DFT results

The (101) surface of Ag4Zn5Al [P4/mmm] (11.0 Å film) was studied in AM05 (remark: doubtful: it includes the strain energy of another functional's geometry), where its surface energy equals 1.34 J/m².

Within r2SCAN, a Ba3Pt7Ga2(100) slab [C2/m] (4.6 Å film) is found to have a surface energy of 0.94 J/m².

Within WC, a CdZn2S2Te(11-20) slab [P3m1] (4.1 Å film) (remark: doubtful: it includes the strain energy of another functional's geometry) is found to have a surface energy of 0.35 J/m².

The (100) surface of CdSnZn2Te4 [I-4] (13.0 Å film) was studied in PET-OMat-S (machine-learned potential) (remark: doubtful: the cells may differ in a second way, such as a distortion that only some of them made, so their differences needn't come from the stated change), where its surface energy equals 0.34 J/m².

Within HSE06, a CuAl2-type dichromium boride(101) slab (11.4 Å film) (remark: doubtful: it includes the strain energy of another functional's geometry) is found to have a surface energy of 3.73 J/m².

a strontium orthogermanate(010) slab [P2_1/m] (14.6 Å film) was studied in AM05 (remark: doubtful: it includes the strain energy of another functional's geometry), where its surface energy equals 0.59 J/m².

As measured, ZnSe (F-43m) has a surface energy of 0.6 J/m² ((110) face, fracture energy, fracture experiments). a zinc(II) selenide(100) slab [Pmmn] (8.0 Å film) was studied in PBEsol, where its surface energy equals 0.35 J/m².

a BaAg4As2(001) slab [P4_2/mnm] (10.7 Å film) was studied in HSE06 (remark: doubtful: it includes the strain energy of another functional's geometry), where its surface energy equals 0.65 J/m².

Within r²SCAN+SOC, the (001) surface of Ir5Rh4 [I4/mmm] (7.6 Å film) (remark: doubtful: it includes the strain energy of another functional's geometry) is found to have a surface energy of 2.97 J/m².

Within LDA, an ordered Mg0.5Zn0.5O(100) slab [P-4m2] (4.9 Å film) (remark: doubtful: it includes the strain energy of another functional's geometry) is found to have a surface energy of 1.45 J/m².

an ordered TiTa0.5Nb1.5(010) slab [P-1] (10.7 Å film) was studied in r2SCAN, where its surface energy equals 2.36 J/m².

Within LDA, a V4Al3(100) slab [I4/mmm] (7.8 Å film) (remark: doubtful: it includes the strain energy of another functional's geometry) is found to have a surface energy of 2.60 J/m².

The (11-20) surface of CuTiGe [P63mc] (6.1 Å film) was studied in HSE06 (remark: doubtful: it includes the strain energy of another functional's geometry), where its surface energy equals 1.73 J/m².

a SrPtZn(11-20) slab [P-6m2] (4.3 Å film) was studied in r²SCAN+rVV10, where its surface energy equals 1.00 J/m².

a Sc2FePt(110) slab [P4/mmm] (4.5 Å film) was studied in HSE06 (remark: doubtful: it includes the strain energy of another functional's geometry), where its surface energy equals 1.94 J/m².

a ZrRuAl(100) slab [Cmcm] (8.2 Å film) was studied in optB88-vdW (remark: doubtful: it includes the strain energy of another functional's geometry), where its surface energy equals 2.08 J/m².

The (10-11) surface of CaPt6B2 [P6/mmm] (14.4 Å film) was studied in HSE06 (remark: doubtful: it includes the strain energy of another functional's geometry), where its surface energy equals 1.70 J/m².

Within HSE06, the (110) surface of CoPt8 [I4/mmm] (5.8 Å film) (remark: doubtful: it includes the strain energy of another functional's geometry) is found to have a surface energy of 1.98 J/m².

a Ca3STe2(11-20) slab [P-3m1] (8.6 Å film) was studied in BLYP (remark: doubtful: it includes the strain energy of another functional's geometry), where its surface energy equals 0.46 J/m².

a Mg5Hf3(110) slab [P4/mmm] (6.6 Å film) was studied in PBEsol, where its surface energy equals 1.25 J/m².

Within PBEsol, the (010) surface of Si2CGe [Cm] (5.0 Å film) is found to have a surface energy of 1.24 J/m².

Within OFR2, a Rh2CuAl3(101) slab [P4/mmm] (11.2 Å film) (remark: doubtful: it includes the strain energy of another functional's geometry) is found to have a surface energy of 2.35 J/m².

Within HSE06, a Ti2SnN(11-20) slab [R3m] (9.2 Å film) (remark: doubtful: it includes the strain energy of another functional's geometry) is found to have a surface energy of 1.45 J/m².

a tungsten digermanide(101) slab [I4/mmm] (15.3 Å film) was studied in LDA (remark: doubtful: it includes the strain energy of another functional's geometry), where its surface energy equals 1.81 J/m².